First-principles data

Within HISS, an iron-for-hafnium substitution in ordered Hf0.5Zr0.5O2 in Pc (μ_tot(q = +2) = 4 μB, μ_tot(q = +1) = 5 μB, q = +2 in a metastable atomic configuration) (remark: the same atoms are lower as another defect; may be a broken-symmetry spin state; the spin is unsure; the host also self-traps holes; such values missed their lab check) is found to have an optical ionization energy (vertical) for hole detrapping from charge +2 of 2.29 eV.

GaN in the flat-layer P6_3/mmc-type hexagonal structure (planarity imposed), with Li on 8.33% and Hf on 16.7% of cation sites (no applied stress, one SQS realization with cell contents Ga36Hf8Li4N48) was studied in DFT-PBEsol (remark: not checked against measurements), where its unit-cell edge length a equals 3.403 angstrom and its cell parameter c equals 4.602 angstrom.

interstitially incorporated Co in amorphous ZrSiO4 (q = +1, midgap Fermi level, mean over the most stable site in each supercell) was studied in HSE06 on r²SCAN geometries (remark: not checked against measurements; a learned potential made the glass), where its solution energy relative to an isolated Co atom equals -3.36 eV.

Within LAK ΔSCF on r²SCAN geometries, an O atom (neighbours Ga at 1.88 Å (which has 4 O), Zn at 1.97 Å (4 O), In at 2.22 Å (6 O), Ga at 2.26 Å (5 O); 3.1 Å from the defect) at an O vacancy holding two H (charge 0; as two H on metals; the missing O was bonded to 2 Ga and 2 Zn; nearest metals Zn at 1.9 Å, Ga at 2.0 Å, Ga at 2.1 Å, Zn at 2.4 Å and Zn at 3.4 Å) in amorphous In-Ga-Zn-O (In:Ga:Zn = 1:3:2) (remark: not checked against measurements; a learned potential made the glass) is found to have an O 1s binding energy relative to the average for oxygen in the defect-free film of -0.02 eV.

Within ωB97M-V/SMD//B3LYP-D4, the aqueous cleavage of the Si-N bond of Si(OSiH3)3-NHSiH3 (a cluster model of silicon oxynitride) by HF with H3PO4 (3 further explicit waters, etchant at 1 mol/L, its parts already together, associative path) (remark: this method missed its lab check) is found to have a complexation free energy at 25 °C (reactant complex minus separated reactants) of 30.5 kJ mol⁻¹, a Gibbs free energy of the first transition state (Si-F bond formation and 2 H transfers) relative to the separated reactants at 25 °C of 55.8 kJ mol⁻¹, a ΔGIM relative to the sum of the isolated reactants (adduct intermediate, T = 25 °C) of 3.1 kJ mol⁻¹, a ΔG of TS2 vs. separated reactants (Si–N cleavage, 25 °C) of 14.3 kJ mol⁻¹ and a ΔGPC relative to isolated reactants (T = 25 °C) of -26.1 kJ mol⁻¹.

hydrogen transfer to the surface (SiH2I2* → SiHI2* + H*) on Si-terminated NbSi2(10-12) with an initial Si adatom density of 13.7 nm⁻² (surface cell area 1.53 nm²) was studied in harmonic transition-state theory on optB88-vdW//rev-vdW-DF2 (remark: the same calculation in rev-vdW-DF2 missed its lab check on clean surfaces' barriers; the layer has a lower arrangement that the search missed), where its 200 °C forward rate constant, log10(k/s⁻¹) equals 6.8, its 300 °C forward rate constant, log10(k/s⁻¹) equals 7.8, its 400 °C forward rate constant, log10(k/s⁻¹) equals 8.4, its base-10 logarithm of the per-site reverse rate constant in s⁻¹ at 300 °C and unit coverages equals 0.0 and its log10 γ at 300 °C, γ = reaction probability per gas-surface collision equals -2.7.

Within DD-PBE0 on HSE06 geometries, a nickel-for-yttrium substitution in cubic O3Y2 (charge -1, spin 1, on the Y site with 6 O at a mean 2.28 Å, about S6 symmetry, nucleus: Ni with 6 O at 2.24 Å, part of the defect and with the most spin) (remark: not checked against measurements) is found to have a nickel-61 quadrupolar coupling constant CQ of -6.88 MHz.

The band of the antisymmetric deformation of CH3 bonded to C (mixed with the scissor of CH2 bonded to C and N; 2 modes per cell) at the reacting site before the step O-Hf(NEtMe)(OH)2* + H2O → O-Hf(OH)3* + HNEtMe (earlier: Hf(NEtMe)4 binds at O-H and loses NEtMe as HNEtMe, then H2O replaces the grafted group's NEtMe with OH, releasing HNEtMe (twice)) on α-cristobalite SiO2(101) surface with 4.9 single silanol groups per nm² (cell area 1.6 nm²) was studied in r²SCAN+rVV10 (remark: not checked against measurements), where its IR intensity per cell with the field normal to the surface equals 1.1 km/mol.

Within RPBE, Ni diffusion along the coincidence interface between Rh (111) and the Al-terminated (0001) face of α-Al2O3 (near-coincidence 3:1 cell, rotated through 30°, Al2O3 layer under -2.2% and -2.2% in-plane strain) (remark: the same calculation in r2SCAN missed its lab check; an idealized interface; the cell's two interfaces act on each other across the thin layer) is found to have a migration energy of the Ni–vacancy pair on Rh sites along [-101] of 1.45 eV, a migration energy of the Ni–vacancy pair on Rh sites along [1-21] of 1.45 eV, a Ni interstitial(cy) migration barrier along [-101] of 1.24 eV and a Ni interstitial(cy) migration barrier along [1-21] of 1.24 eV.

A scandium-for-silicon substitution in Pd2Si in P-62m (lowest-energy inequivalent site, rich limits bounded by the elemental phases or spontaneous vacancy formation, competing compounds not considered) was studied in DFT-r2SCAN (remark: not checked against measurements), where its Sc impurity formation energy in the Pd-rich limit, referenced to bulk Sc equals -2.43 eV and its Sc impurity formation energy in the Si-rich limit, referenced to bulk Sc equals -0.35 eV.

Within DFT-r2SCAN, an O atom (bonded to 2 Ga and 1 Zn; 2.04 Å from the defect) at an O vacancy (charge +2; the missing O was bonded to 2 Ga and 2 Zn; nearest metals Ga at 1.9 Å, Zn at 2.2 Å, Zn at 2.3 Å, Ga at 3.3 Å and Zn at 3.6 Å) in gallium zinc oxide (amorphous, 1 Ga per 1 Zn) (remark: not checked against measurements; a learned potential made the glass; includes a lasting rearrangement of the glass; without the cell's charged background, about 0.2 eV higher per unit of positive charge; with the core hole its sign may differ) is found to have an initial-state O 1s core-level binding energy shift relative to the O average in the defect-free film of 0.49 eV and a ΔEB(O 1s, initial state) with respect to the same site in the defect-free cell of 0.68 eV.

A substitutional indium impurity in diamond (C) (charge 0, spin 1/2, about C3v symmetry, nucleus: C with 4 C at 1.52 to 1.54 Å, 3.66 Å from the atom with the most spin, mean of 3 alike) was studied in DFT-HSE06, where its carbon-13 contact hyperfine coupling equals 6.68 MHz, its anisotropic ¹³C HFC A_aniso (A∥ = A_iso + 2A_aniso) equals 1.68 MHz, its N↑ − N↓ in the atom's Voronoi cell equals 0.011 electrons, its integrated s spin density inside the atomic PAW sphere equals 0.001 electrons and its PAW-sphere p spin population of the atom equals 0.007 electrons.

Within HISS, Al_Zn near the a-Al2O3/a-InGaZn4O7 interface (0.0 Å into the amorphous Al2O3 from interface 2, at a site bonded to 3 O, Fermi level at the VBM of amorphous InGaZn4O7, against fcc Al and hcp Zn) (remark: one site in one model; a hybrid's energy for a metal is a doubtful reference; not checked against measurements) is found to have an E_f (q = +1) of -5.47 eV.

Within r²SCAN on HSE06 geometries, a manganese-for-gallium substitution next to a magnesium-for-gallium substitution in alpha-GaN (charge 0, spin 3/2, about Cs symmetry, nucleus: N with 1 Mn at 1.81 Å, 2 Ga at 1.97 to 1.98 Å and 1 Mg at 2.12 Å, 1.81 Å from the atom with the most spin) (remark: in a test radical the isotropic part was over 25% off the all-electron value) is found to have an isotropic hyperfine parameter A_iso of ¹⁴N of -2.41 MHz and a ¹⁴N dipolar HFCC A_dip (A∥ = A_iso + 2A_dip) of -1.68 MHz.

A tellurium-for-oxygen substitution in B4 OZn (total magnetization (μB): 0 for q = +6, 1 for q = +5) was studied in DFT-HSE06 (remark: the same atoms are lower as another defect; it has rearranged away from the named sites; one charge is never the lowest (negative U); an unsure charge correction; such values missed their lab check), where its reorganisation energy λ for q = +6, starting at the q = +5 equilibrium geometry equals 2.28 eV.

Within RPBE at r²SCAN's lattice, interstitial hydrogen next to an aluminum-for-germanium substitution in alpha-quartz GeO2 in P3121 (charge 0, C1 symmetry, local vibrational mode: the 2nd highest of 6, a bend or wag of H across its bond to O) is found to have a wave number within the harmonic approximation of 1177 cm⁻¹.

Within HSE06 ΔSCF on r²SCAN+rVV10 geometries, a C atom (bonded to H and C, and to Hf of the surface) of intact adsorbed C2H2 on hydroxylated monoclinic HfO2(-111), with 2.3 terminal OH and 2.3 bridging OH per nm² (coverage 0.76 per nm²) (remark: its lab check passed, but had no case like this; a bond of the surface opens) is found to have a BE(C 1s) relative to E_vac of the surface prior to adsorption (single-line experimental calibration) of 287.75 eV.

Within PBEsol ΔSCF on r²SCAN+rVV10 geometries, a C atom (bonded to 3 H and C; one of 3 alike) of intact adsorbed NEt3 on OH-terminated anatase TiO2(001) (4.7 terminal OH nm⁻²) (surface coverage 0.78 nm⁻²) (remark: not checked against measurements; the real surface's full reconstruction is left out; at best metastable, as a reacted form is lower) is found to have a core-level C 1s binding-energy shift (relative to C bonded to 3 H and C in gaseous NEt3) of -0.40 eV.

Sn impurity at the coincidence interface of (110)-oriented Mo and (0001)-oriented Ru (one solute per 1.05 nm² of interface, lattice-matched at 15:16 surface cells with a 24.7° twist, mismatch strain of 3% and 0.9% taken up by Ru) was studied in DFT-PBEsol (remark: the same calculation in r2SCAN missed its lab check; an idealized interface, with no sites tried inside the Ru), where its Rice-Wang change in cleavage work per impurity atom (negative when embrittling), impurity left on the Ru side of the cleaved interface equals -1.39 eV.

Within r²SCAN+rVV10, the band of the antisymmetric Mo-O stretch of O bonded to Mo (mixed with the bend of NH bonded to three Al; one mode per cell) at the reacting site after the step O-H* + MoO2Cl2 → O-MoO2Cl* + HCl on AlN(10-10), with one OH on each top Al and one H on each top N (0.9 nm² cell) (remark: the product may have lower forms) is found to have a wave number (harmonic) of 968 cm⁻¹ and a harmonic frequency with H replaced by D of 963 cm⁻¹.

Within DFT-r2SCAN, an In atom (with a share of the trapped electrons; neighbours O at 2.18, 2.22, 2.37 and 2.41 Å; nearest metal Zn at 2.70 Å; 1.45 Å from the defect) at an O vacancy with one H 3.0 Å away (charge -1; as H on metal; the missing O was bonded to 1 In and 2 Zn; the metals nearest to the vacant site are In at 1.5 Å, Zn at 1.7 Å, Zn at 2.6 Å, Ga at 3.1 Å and Zn at 3.1 Å) in amorphous In-Ga-Zn oxide (In:Ga:Zn = 1:1:4) (remark: such values missed their lab check, which had only other elements; a learned potential made the glass; metals trap two of the electrons, and in HSE06 such forms are almost never as stable as charge +1) is found to have a C_Q (e²qQ/h) of ¹¹⁵In of -220 MHz and an EFG tensor asymmetry of 0.45.

Within r²SCAN+rVV10//rev-vdW-DF2, the reaction Ni(acac)2(g) → Ni(s) + 9/2 C(s) + 2 CO2(g) + 7/2 CH4(g) (acac: acetylacetonate) (remark: this method missed its lab check, putting depositions too far uphill) is found to have a ZPE-uncorrected reaction energy (electronic energies only) of -2.54 eV, a reaction free energy ΔG(T = 200 °C, pi = 1 bar for each gas) of -5.63 eV, a reaction free energy ΔG(T = 300 °C, pi = 1 bar for each gas) of -6.20 eV and a reaction free energy ΔG(T = 400 °C, pi = 1 bar for each gas) of -6.77 eV.

Within HSE06-D3(BJ)//r²SCAN+rVV10 with a ωB97M-V cluster correction, the reaction N-H* + LaCp3 → N-La(C5H5)2* + CpH (first ligand exchange) on β-Si3N4(0001) with 6.0 NH2 and 6.0 NH per nm² (1.50 nm² cell) (remark: not checked against measurements) is found to have an adsorption energy prior to reaction (negative values indicate binding) of -1.33 eV, a net energy change from isolated reactants to isolated products of 0.53 eV, a reaction energy ΔE from non-interacting reactants to adsorbed products, desorption not included of 0.00 eV and a desorption energy of the gas-phase product of 0.53 eV.

near-interface oxygen vacancy in a-La2O3/a-SiO2 (layer: amorphous SiO2, distance from interface 1: 4.4 Å, bonded atoms: 2 Si) was studied in DFT-HSE06 (remark: one site in one model), where its net spin magnetic moment in charge state 0 equals 0.00 μ_B and its minimum silicon–silicon separation across the vacancy in the 0 charge state equals 2.41 angstrom.